Simulation summary

HSE06 on r2SCAN geometries run on amorphous oxide of In and Zn in the atomic ratio 1:1, Zn atom (bonded to 4 O; 3.26 Å from the defect) at an O vacancy (charge 0; the missing O was bonded to 3 In and 1 Zn; nearest metals Zn at 1.9 Å, In at 2.1 Å, In at 2.2 Å, In at 2.7 Å and Zn at 3.3 Å) (remark: such values missed their lab check; a learned potential made the glass; the structure isn't a minimum in HSE06; it may ionize in a larger cell) finished: ⁶⁷Zn C_Q = -17.5 MHz
r2SCAN run on InGaZnO4 in a low-density amorphous state at 5.53 g/cm³, Zn atom (bonded to 3 O; to 4 O without the defect; 2.74 Å from the defect) at interstitial H (charge -1; as a hydroxyl; nearest metals Ga at 2.4 Å, Ga at 2.5 Å, Zn at 2.5 Å, Zn at 2.7 Å and In at 2.9 Å) (remark: such values missed their lab check; a learned potential made the glass; metals trap two of the electrons, and in HSE06 such forms are almost never as stable as charge +1; includes a lasting rearrangement of the glass) finished: ⁶⁷Zn C_Q = 52.9 MHz, electric field gradient asymmetry parameter = 0.36
LAK on r2SCAN geometries run on amorphous indium gallium zinc oxide with an atomic ratio of In:Ga:Zn = 5:1:6, Zn atom (bonded to 5 O; 3.77 Å from the defect) at an O vacancy (charge +2; the missing O was bonded to 1 In and 3 Zn; nearest metals Zn at 1.8 Å, Zn at 2.4 Å, Zn at 2.5 Å, Zn at 2.9 Å and In at 3.2 Å) (remark: such values missed their lab check; a learned potential made the glass; the sign means little, as η is near 1) finished: ⁶⁷Zn C_Q = 8.8 MHz
HSE06 on r2SCAN geometries run on amorphous indium gallium zinc oxide with an atomic ratio of In:Ga:Zn = 1:3:6, Zn atom (bonded to 4 O; 3.67 Å from the defect) at interstitial H (charge +1; as a hydroxyl; nearest metals Zn at 2.5 Å, Zn at 2.5 Å, Zn at 2.5 Å, In at 2.6 Å and Zn at 3.1 Å) (remark: such values missed their lab check; a learned potential made the glass) finished: ⁶⁷Zn C_Q = 25.4 MHz
HSE06 on r2SCAN geometries run on amorphous In-Ga-Zn oxide (In:Ga:Zn = 2:1:1), Zn atom (bonded to 5 O at 1.85 to 2.49 Å), defect-free, quenched sample 7 (remark: such values missed their lab check; a learned potential made the glass) finished: ⁶⁷Zn C_Q = -38.5 MHz
LAK on r2SCAN geometries run on amorphous oxide of Ga and Zn in the atomic ratio 1:1, Zn atom (bonded to 4 O; 3.79 Å from the defect) at an O vacancy (charge +2; the missing O was bonded to 2 Ga and 2 Zn; nearest metals Ga at 1.8 Å, Ga at 2.4 Å, Zn at 2.5 Å, Zn at 2.8 Å and Zn at 2.8 Å) (remark: such values missed their lab check; a learned potential made the glass; includes a lasting rearrangement of the glass) finished: ⁶⁷Zn C_Q = -20.5 MHz
LAK on r2SCAN geometries run on amorphous indium gallium zinc oxide with an atomic ratio of In:Ga:Zn = 1:1:4, Zn atom (bonded to 4 O; 3.70 Å from the defect) at an O vacancy (charge 0; the missing O was bonded to 4 Zn; nearest metals Zn at 1.5 Å, Zn at 1.8 Å, Zn at 1.9 Å, Zn at 3.2 Å and Zn at 3.3 Å) (remark: such values missed their lab check; a learned potential made the glass; the sign means little, as η is near 1) finished: ⁶⁷Zn C_Q = -14.0 MHz
LAK on r2SCAN geometries run on amorphous In-Ga-Zn oxide (In:Ga:Zn = 1:3:2), Zn atom (bonded to 5 O at 1.97 to 2.21 Å), defect-free, quenched sample 7 (remark: such values missed their lab check; a learned potential made the glass) finished: ⁶⁷Zn C_Q = 25.1 MHz
LAK on r2SCAN geometries run on amorphous In-Ga-Zn oxide (In:Ga:Zn = 1:1:2), Zn atom (bonded to 4 O at 1.89 to 2.10 Å), defect-free, quenched sample 6 (remark: such values missed their lab check; a learned potential made the glass) finished: ⁶⁷Zn C_Q = 26.4 MHz
HSE06 on r2SCAN geometries run on amorphous oxide of In and Zn in the atomic ratio 1:3, Zn atom (bonded to 4 O; 3.91 Å from the defect) at an O vacancy holding one H (charge -1; as H on metal; the missing O was bonded to 1 In and 3 Zn; nearest metals Zn at 1.9 Å, Zn at 2.0 Å, Zn at 2.1 Å, In at 2.1 Å and Zn at 3.0 Å) (remark: such values missed their lab check; a learned potential made the glass; it may ionize in a larger cell; metals trap two of the electrons, and in HSE06 such forms are almost never as stable as charge +1) finished: ⁶⁷Zn C_Q = 34.4 MHz